Calculated properties

compound & system & theory & Bader charge of Hf (ground state) [e] & change in the Bader charge of Hf (from the perfect crystal) [e] \\
\hline
monoclinic HfO$_2$ & point defect $\mathrm{C_{O}}$, charge -2, on the O site with 4 Hf at 2.14 to 2.25 Å, atom: Hf with 6 O at 2.08 to 2.31 Å and 1 C at 2.10 Å, 2.1 Å from the defect & r²SCAN & 2.49 & -0.16 \\